Calculated properties

PBEsol+DMFT gives InSnCrCl6 (P3) (+4.5% shear strain between [1-100] and [11-20]) a largest lasting magnetic moment of any d shell in the paramagnetic regime of 3.035 μ_B and a largest instantaneous d-shell moment m_inst of 3.194 μ_B. PBEsol+DMFT gives V₅Te₄ (I4/m) (sheared by +0.75% between the [001] and [110] axes) a largest lasting magnetic moment of any d shell in the paramagnetic regime of 0.525 μ_B, a largest instantaneous d-shell moment m_inst of 1.942 μ_B and a quasi-particle mass in units of the bare band mass of 1.720. PBEsol+DMFT gives TiMoNbO₆ (P3̄1c) (remark: not the ground state) a largest lasting magnetic moment of any d shell in the paramagnetic regime of 2.728 μ_B and a largest instantaneous d-shell moment m_inst of 2.914 μ_B. PBEsol+DMFT gives Ba3CoNb2O9 (P-3m1) (+2.25% shear strain between [0001] and [11-20]) a largest lasting magnetic moment of any d shell in the paramagnetic regime of 2.835 μ_B and a largest instantaneous d-shell moment m_inst of 2.872 μ_B. PBEsol+DMFT predicts that VCu₃ (P6₃/mmc) has a largest lasting magnetic moment of any d shell in the paramagnetic regime of 2.459 μ_B and a largest instantaneous d-shell moment m_inst of 2.924 μ_B. PBEsol+DMFT gives Ni₃Te₄ (R3̄m) a largest lasting magnetic moment of any d shell in the paramagnetic regime of 0.129 μ_B, a largest instantaneous d-shell moment m_inst of 1.000 μ_B and a quasi-particle mass in units of the bare band mass of 1.277. PBEsol+DMFT gives RuGe (P6/mmm) (same cell size and shape as FeGe) a largest lasting magnetic moment of any d shell in the paramagnetic regime of 0.271 μ_B, a largest instantaneous d-shell moment m_inst of 1.478 μ_B and a quasi-particle mass in units of the bare band mass of 1.292. PBEsol+DMFT gives L10 CoPt (P4/mmm) (-0.75% biaxial strain parallel to (001)) a largest lasting magnetic moment of any d shell in the paramagnetic regime of 1.200 μ_B, a largest instantaneous d-shell moment m_inst of 1.772 μ_B and a quasi-particle mass in units of the bare band mass of 2.682. PBEsol+DMFT gives Co₂Ag₂Ir₃ (Cm) a largest lasting magnetic moment of any d shell in the paramagnetic regime of 0.975 μ_B, a largest instantaneous d-shell moment m_inst of 1.679 μ_B and a quasi-particle mass in units of the bare band mass of 1.821. PBEsol+DMFT predicts that monoclinic NbTe₂ (C2/m) has a largest lasting magnetic moment of any d shell in the paramagnetic regime of 0.147 μ_B, a largest instantaneous d-shell moment m_inst of 1.747 μ_B and a quasi-particle mass in units of the bare band mass of 1.098. PBEsol+DMFT gives V₃Al (P6₃/mmc) a largest lasting magnetic moment of any d shell in the paramagnetic regime of 0.424 μ_B, a largest instantaneous d-shell moment m_inst of 1.929 μ_B and a quasi-particle mass in units of the bare band mass of 1.443. PBEsol+DMFT predicts that 2H-CuAlO₂ (P6₃/mmc) (+1.5% (101̄0) biaxial strain, out-of-plane dimension fixed) has a largest lasting magnetic moment of any d shell in the paramagnetic regime of 0.000 μ_B and a largest instantaneous d-shell moment m_inst of 0.353 μ_B. PBEsol+DMFT predicts that IrCo₅Pt₂ (Amm2) has a largest lasting magnetic moment of any d shell in the paramagnetic regime of 1.294 μ_B, a largest instantaneous d-shell moment m_inst of 1.784 μ_B and a quasi-particle mass in units of the bare band mass of 2.393. PBEsol+DMFT predicts that BaMg₂LaFe (P4/mmm) (Pmmm configuration) has a largest lasting magnetic moment of any d shell in the paramagnetic regime of 0.534 μ_B, a largest instantaneous d-shell moment m_inst of 1.769 μ_B and a quasi-particle mass in units of the bare band mass of 1.310. PBEsol+DMFT gives CuZrF6 (P-3) a largest lasting magnetic moment of any d shell in the paramagnetic regime of 0.961 μ_B and a largest instantaneous d-shell moment m_inst of 0.981 μ_B. PBEsol+DMFT gives MnPd₃Ni₁₂ (P4/mmm) a largest lasting magnetic moment of any d shell in the paramagnetic regime of 3.575 μ_B and a largest instantaneous d-shell moment m_inst of 3.732 μ_B. PBEsol+DMFT gives Co₅Cu₃ (R3̄m) (+2.25% biaxial strain parallel to (0001)) a largest lasting magnetic moment of any d shell in the paramagnetic regime of 1.141 μ_B, a largest instantaneous d-shell moment m_inst of 1.683 μ_B and a quasi-particle mass in units of the bare band mass of 2.780. PBEsol+DMFT gives ZnRhSi2 (P4/nmm) (+4.5% uniaxial strain along [010]) a largest lasting magnetic moment of any d shell in the paramagnetic regime of 0.000 μ_B, a largest instantaneous d-shell moment m_inst of 1.121 μ_B and a quasi-particle mass in units of the bare band mass of 1.025. PBEsol+DMFT predicts that Y2PdZnO6 (R-3) has a largest lasting magnetic moment of any d shell in the paramagnetic regime of 0.000 μ_B and a largest instantaneous d-shell moment m_inst of 1.104 μ_B. PBEsol+DMFT gives FeRhPt₄ (Amm2) a largest lasting magnetic moment of any d shell in the paramagnetic regime of 2.930 μ_B and a largest instantaneous d-shell moment m_inst of 3.072 μ_B. PBEsol+DMFT gives Ru₄Co₂PtNi (Amm2) a largest lasting magnetic moment of any d shell in the paramagnetic regime of 0.784 μ_B, a largest instantaneous d-shell moment m_inst of 1.650 μ_B and a quasi-particle mass in units of the bare band mass of 1.693. PBEsol+DMFT gives Ag₂CoSiTe₄ (I4̄2m) a largest lasting magnetic moment of any d shell in the paramagnetic regime of 1.900 μ_B and a largest instantaneous d-shell moment m_inst of 2.009 μ_B. PBEsol+DMFT predicts that HfMnC (P6̄2m) (-1.6% biaxial strain parallel to (0001)) has a largest lasting magnetic moment of any d shell in the paramagnetic regime of 0.370 μ_B, a largest instantaneous d-shell moment m_inst of 1.851 μ_B and a quasi-particle mass in units of the bare band mass of 1.380. PBEsol+DMFT predicts that γ-MoNi₃ has a largest lasting magnetic moment of any d shell in the paramagnetic regime of 0.146 μ_B, a largest instantaneous d-shell moment m_inst of 1.794 μ_B and a quasi-particle mass in units of the bare band mass of 1.345. PBEsol+DMFT predicts that PrVOSe₂ (C2/m) (-0.5% biaxial strain parallel to (001)) has a largest lasting magnetic moment of any d shell in the paramagnetic regime of 2.121 μ_B and a largest instantaneous d-shell moment m_inst of 2.500 μ_B. PBEsol+DMFT gives MnZnGa₄O₈ (F4̄3m) (+2% (111) biaxial strain, out-of-plane dimension fixed) a largest lasting magnetic moment of any d shell in the paramagnetic regime of 4.845 μ_B and a largest instantaneous d-shell moment m_inst of 4.861 μ_B. PBEsol+DMFT gives RhPtCuAl₃ (Pmm2) a largest lasting magnetic moment of any d shell in the paramagnetic regime of 0.098 μ_B, a largest instantaneous d-shell moment m_inst of 1.153 μ_B and a quasi-particle mass in units of the bare band mass of 1.097. PBEsol+DMFT gives Nb₄W₂CoNi (R3̄m) (+1% biaxial strain parallel to (0001)) a largest lasting magnetic moment of any d shell in the paramagnetic regime of 0.690 μ_B, a largest instantaneous d-shell moment m_inst of 1.736 μ_B and a quasi-particle mass in units of the bare band mass of 1.562. PBEsol+DMFT predicts that Re₂MoSe₄Te₂ (P3m1) has a largest lasting magnetic moment of any d shell in the paramagnetic regime of 0.061 μ_B, a largest instantaneous d-shell moment m_inst of 1.775 μ_B and a quasi-particle mass in units of the bare band mass of 1.002. PBEsol+DMFT gives Co₂MnNi₆ (C2/m) a largest lasting magnetic moment of any d shell in the paramagnetic regime of 3.358 μ_B and a largest instantaneous d-shell moment m_inst of 3.564 μ_B. PBEsol+DMFT gives Fe3Co2Pt6Ni (Amm2) a largest lasting magnetic moment of any d shell in the paramagnetic regime of 2.649 μ_B and a largest instantaneous d-shell moment m_inst of 2.864 μ_B. PBEsol+DMFT gives Hf₃Fe₂Cu (P4/mmm) a largest lasting magnetic moment of any d shell in the paramagnetic regime of 0.226 μ_B, a largest instantaneous d-shell moment m_inst of 1.666 μ_B and a quasi-particle mass in units of the bare band mass of 1.175.